- Mo_5 supported on CH3-passivated Si(111), every top-layer Si atom capped by a single CH3, most favorable adsorption geometry found, cluster unreacted with the surface: PBEsol (remark: the same calculation in r2SCAN+rVV10 missed its lab check; rests on an intact structure that is metastable against reacting with the surface) energy per metal atom referenced to the bulk phase of the metal 3.46 eV, energy released per atom on forming the adsorbed cluster from free gas-phase atoms (positive if exothermic) 3.66 eV, splitting energy into 3-atom + 2-atom adsorbed clusters 4.97 eV
- wurtzite AlN [P63mc], interstitial H next to interstitial H, charge -1, spin 1/2, about C3v symmetry, nucleus: Al with 4 N at 1.84 to 1.91 Å, 3.97 Å from the atom with the most spin, mean of 3 alike: HSE06 (remark: this charge is never the stable one; the isotropic part lacks core polarization) smallest-magnitude principal value of the ²⁷Al hyperfine tensor 36.8 MHz, principal ²⁷Al hyperfine coupling of second-largest magnitude 36.8 MHz, largest-magnitude principal value of the ²⁷Al hyperfine tensor 48.4 MHz
- InNiLa [P-62m], cell and coordinates from the r²SCAN meta-GGA: r2SCAN + spin-orbit coupling + Boltzmann transport with a constant mean free path (remark: the same calculation in r2SCAN missed its lab check; so anisotropic that a polycrystal's value can lie far from the mean) ordinary Hall coefficient R0 at 295 K in a weak field parallel to a (negative for electron-like carriers) 1.76 ×10⁻¹⁰ m³/C, ordinary weak-field Hall coefficient at 295 K with the field along the c axis (negative for electron-like carriers) 5.41 ×10⁻¹⁰ m³/C, directional mean of the ordinary Hall coefficient for ωcτ ≪ 1 at 295 K (RH < 0 for electrons) 2.98 ×10⁻¹⁰ m³/C
- reaction Ru(EtCp)2(g) + 5/2 CH3OH(g) → Ru(s) + 7 C2H4(g) + 5/2 CO(g): r2SCAN+rVV10//rev-vdW-DF2 (remark: this method missed its lab check, putting depositions too far uphill) electronic contribution to the reaction energy 6.94 eV, reaction free energy at 200 °C with each gas at 1 bar 1.57 eV, reaction free energy at 300 °C with each gas at 1 bar 0.58 eV, reaction free energy at 400 °C with each gas at 1 bar -0.40 eV
- amorphous HfO2 surface bearing 6.7 OH groups per nm², reaction EtOH → OEt* + H* (by O-H scission; EtOH = ethanol), simulation cell cross-section 1.19 nm²: ωB97M-V//r2SCAN+rVV10 (remark: r2SCAN+rVV10 missed its lab check on barriers; one patch of a glass that a learned potential made) ETS − EIS, with the adsorbed state as initial state (IS) 0.67 eV, ETS relative to the separated reactants -0.54 eV
- C in place of one Rh atom 0.7 Å below the stepped Rh(211) surface, C relaxes off the site: r2SCAN+rVV10 on rescaled rev-vdW-DF2 geometries (remark: the same calculation in rev-vdW-DF2 missed its lab check on pure metals; the slab may have a lower magnetic state; metastable, as a structure with a displaced host atom lies lower) substitutional defect formation energy (μ_C from gaseous CH4 minus 2 H2, μ_Rh from bulk solid Rh) 2.61 eV, ΔE_seg (this site minus the equivalent site at 4.5 Å depth) -1.07 eV
- BiAuCa [F-43m], cell and coordinates from the r²SCAN meta-GGA: r2SCAN (remark: without dispersion, so weakly bound layers or chains may lie too far apart) ballistic-limit conductance per cross-sectional area, current crossing the (001) plane 0.0804 ×10¹⁵ S/m², ballistic-limit conductance per cross-sectional area, current crossing the (110) plane 0.0791 ×10¹⁵ S/m², ballistic-limit conductance per cross-sectional area, current crossing the (111) plane 0.0754 ×10¹⁵ S/m²
- low-density amorphous structure of InGaZnO4 at 5.24 grams per cubic centimetre, Ga atom (bonded to 4 O; 2.92 Å from the defect) at interstitial H (charge -1; as H on metal; nearest metals Ga at 1.6 Å, In at 2.7 Å, Ga at 2.7 Å, Ga at 2.9 Å and Zn at 2.9 Å): r2SCAN (remark: not checked against measurements; a learned potential made the glass; usually not the lowest form at this charge; without the cell's charged background, about 0.2 eV higher per unit of positive charge; with the core hole its sign may differ) ΔEB(Ga 1s, initial state) with respect to the pristine-film Ga average -0.15 eV, Ga 1s binding energy shift in the initial-state approximation, relative to the same atom without the defect -0.30 eV
- FeB-type NiY, r²SCAN geometry, b < c < a setting: r2SCAN + spin-orbit coupling + Boltzmann transport with a constant relaxation time (remark: the same calculation in r2SCAN missed its lab check on Hall coefficients for a constant mean free path; a component's sign depends on the scattering that is assumed; so anisotropic that a polycrystal's value can lie far from the mean) ordinary Hall coefficient R0 at 295 K in a weak field parallel to a (negative for electron-like carriers) 2.24 ×10⁻¹⁰ m³/C, weak-field ordinary Hall coefficient at 295 K with the magnetic field along the b axis -1.43 ×10⁻¹⁰ m³/C, ordinary weak-field Hall coefficient at 295 K with the field along the c axis (negative for electron-like carriers) 3.21 ×10⁻¹⁰ m³/C, directional mean of the ordinary Hall coefficient for ωcτ ≪ 1 at 295 K (RH < 0 for electrons) 1.34 ×10⁻¹⁰ m³/C
- the reaction Mo((CH3)3CN)(N(CH3)2)* → Mo(N(CH3)2)* + (CH3)3CN* on Mo(321): r2SCAN+rVV10//rev-vdW-DF2 (remark: this method puts whole depositions too far uphill; a ligand is bound by another atom than usual) reaction energy for separately adsorbed reactants and products 0.13 eV
- 4H-silicon carbide [P6_3mc], Tc replacing Si, most stable configuration of each charge state: HSE06 (remark: its two charges lie on unlike sites or axes; not checked against measurements) acceptor ionization energy (1-/0) 2.38 eV, pressure coefficient of the (0/-1) charge transition level with respect to the valence band edge 5 meV/GPa, linear pressure coefficient of E_CBM − ε(0/-1) -2 meV/GPa
- amorphous La2Hf2O7: PBEsol on r2SCAN+rVV10 cells (remark: a learned potential made the glass) computed band gap including tail states 3.60 eV
- La-doped 180° (100) domain wall (La on the Zr site) in the polar orthorhombic Pca2_1 phase of ZrO2, unflipped tetragonal distortion, zero polar-layer shift across the wall, q = -1, defect at x = 0, y = 0, z = 0 of the nonpolar parent cell, areal density 1/(51 Å²) on the wall: r2SCAN+rVV10 shortest bond length of La at its most favourable position at the domain wall 2.25 Å, La Bader charge at the energetically favored wall site 2.15 e, shortest lanthanum bond in the energetically preferred domain 2.22 Å, q_Bader(La) in the preferred domain 2.14 e
- β-gallium(III) oxide, N replacing O, at the O site with 3 Ga neighbors (average distance 1.87 Å), spin moment 0 μB in the +1 charge state and 1 μB in the 0 charge state: HSE06 (remark: a lower electronic state was found; the host also self-traps holes; such barriers missed their lab check, and real ones can be far lower) Eb,p (classical, CC diagram, q = 0 before capture) 0.16 eV
- (101)-oriented alpha-cristobalite SiO2 with 4.9 Q3 Si-OH surface sites per nm², band of the O-C stretch of CH3 bonded to O (mixed with the skeletal bend at Si bonded to C and three O; 2 modes per cell) at the reacting site after the step O-H* + Si(nPr)(OMe)3 → O-Si(nPr)(OMe)2* + MeOH, supercell cross-section 1.6 nm²: r2SCAN+rVV10 (remark: not checked against measurements; the product may have lower forms) per-cell infrared absorption intensity for light polarized normal to the surface 190 km/mol
- bare Cu(111) versus methylated amorphous SiO2 (a model of SiOCH), with 2.8 Si-CH3 and 1.4 OH per nm², initial uptake of bis(ethylcyclopentadienyl)ruthenium after the inhibitor aniline (100 Pa; a layer with a one-molecule gap in each cell wherever it stays), under 10 Pa of precursor: transition-state theory on optB88-vdW//r2SCAN+rVV10 (no better than guessing on published processes) (remark: r2SCAN+rVV10 missed its lab check on sticking probabilities; first steps on ideal surfaces, not a film's selectivity; one patch of a glass that a learned potential made; the limits are for a further step that takes 1 s or no time; the slab may have a lower form; this approach missed its lab check on selectivity; uptake on Cu(111) is rough; uptake on SiOCH is rough) lower bound on the uptake rate on Cu(111) relative to that on SiOCH at 150 °C, as log10 9.4, lower bound on the uptake rate on Cu(111) relative to that on SiOCH at 250 °C, as log10 9.8, lower bound on the uptake rate on Cu(111) relative to that on SiOCH at 350 °C, as log10 7.6, maximum log10 ratio of uptake rates, Cu(111) over SiOCH, at 150 °C (upper bound) 18.1, maximum log10 ratio of uptake rates, Cu(111) over SiOCH, at 250 °C (upper bound) 13.2, maximum log10 ratio of uptake rates, Cu(111) over SiOCH, at 350 °C (upper bound) 10.4
- O vacancy near an interface of the HfO2/SiO2/Si(001) stack, 1.1 Å into the amorphous HfO2 from interface 2, the first interface of SiO2 with HfO2, total charge +1, reaction: H in the O vacancy → the vacancy + H on a nearby anion: HSE06 (remark: one path at one site in one model; not checked against measurements) activation energy of the forward reaction 3.05 eV
- amorphous In-Zn oxide (In:Zn = 1:2), In atom (bonded to 6 O; to 5 O without the defect; 2.41 Å from the defect) at interstitial H (charge +1; as a hydroxyl; nearest metals Zn at 2.3 Å, Zn at 2.4 Å, In at 2.4 Å, Zn at 2.4 Å and In at 2.8 Å): HSE06 on r2SCAN geometries (remark: such values missed their lab check, which had only other elements; a learned potential made the glass) nuclear quadrupole interaction constant C_Q(¹¹⁵In) 182 MHz
- m-zirconium dioxide, migration of the F_O–V_O pair, path: the lowest for long-range travel within one plane, charge +3: r2SCAN (remark: the pair may not be bound; not checked against measurements) barrier height for migration 1.27 eV
- non-crystalline In–Ga–Zn oxide with [In]:[Ga]:[Zn] = 4:1:1, mean spectrum of 8 random O atoms, quenched structure 1, no defects, broadening of 1 eV, energy axis shifted so the ZnO peak matches experiment: r2SCAN with half a core hole (remark: such values missed their lab check; a learned potential made the glass) oxygen K-edge photoabsorption onset (defined by σ reaching 0.25 Mb) 531.44 eV, E_centroid (O K-edge XAS, 528–548 eV) 538.61 eV, position of the 1st of 2 absorption peaks at the O K edge 534.1 eV, E_peak (O K-edge XAS, 2nd of 2 peaks) 537.5 eV
- monoclinic (P21/c) Hf0.5Zr0.5O2 with Se on 3.12% of the anion sites, stress-free, Hf16Zr16O62Se2 SQS supercell, one configuration: r2SCAN+rVV10 mean static relative permittivity at constant strain 20.2, smallest eigenvalue of the static εr tensor at zero strain change 16.4, middle principal static relative permittivity at fixed strain 21.4, maximum principal value of the clamped static dielectric tensor (constant strain) 22.7
- a 5-atom Zn cluster on bare TiN(111), ending in Ti, unreacted with the surface: PBEsol (remark: the same calculation in r2SCAN+rVV10 missed its lab check; includes a change of the slab's own moment; a larger cell may hold a lower, longer shape; the slab's magnetism may be an artefact) energy of the heaped or upright form less the flat-lying form 1.09 eV
- clean W(110) surface, reaction HfCp2Cl2 → Hf(C5H5)2Cl* + Cl* (HfCp2Cl2 = dichlorobis(cyclopentadienyl)hafnium) at a full inhibitor layer of acetylacetone (enol) (bound by Hacac → C5H7O2* + ½ H2; 2.7 per nm²), simulation cell cross-section 1.48 nm²: rev-vdW-DF2//r2SCAN+rVV10 (remark: not checked against measurements; a product has no bond to the surface, and might desorb; other bonds change too; the inhibitors move aside, over an unknown barrier) reaction energy before product desorption, relative to the separated reactants 0.18 eV
- WC (tungsten carbide) [P-6m2], randomly distributed substitutional B on C sites, 24% of C sites, equivalent to 11.8 per 100 total lattice sites: PBEsol shortest B–B distance 2.80 Å, shortest B–C distance 2.83 Å, shortest B–W distance 2.19 Å, shortest C–C distance 2.82 Å, shortest C–W distance 2.17 Å, shortest W–W distance 2.80 Å